gas-phase reaction cyclo[C(CH3)(SiH3)CHCHCHCH] → cyclo[C(CH2)CHCHCHCH] + SiH4
functional: r²SCAN+rVV10//PBE0-D3(BJ)
remark: not checked against measurements
reaction enthalpy Δ$_r$H at T = 298 K: 116.2 kJ mol⁻¹

gas-phase reaction CuO → Cu + O
functional: rev-vdW-DF2//PBE0-D3(BJ)
remark: not checked against measurements
reaction enthalpy Δ$_r$H at T = 298 K: 335.8 kJ mol⁻¹

ligand-exchange pathway from AlCl₃ + Al(CH₃)₃ to Al(CH₃)Cl₂ + Al(CH₃)₂Cl in the gas phase
functional: PW6B95-D3(BJ)//ωB97X-D3(BJ)
remark: not checked against measurements
enthalpy change of the reaction at 298 K: -36.6 kJ mol⁻¹

the gas-phase reaction WF6 + Si(NH2)3 → WF5 + SiF(NH2)3, second reactant: a molecular model of a K centre, which is a threefold Si with an unpaired electron; surface modeled: silicon nitride
functional: PBE0-D3(BJ)//ωB97X-D3(BJ)
remark: not checked against measurements; the pair has a much lower bound form, so the molecule may stay on the site instead; strong spin-orbit coupling is left out
enthalpy change of the reaction at 298 K: -171.6 kJ mol⁻¹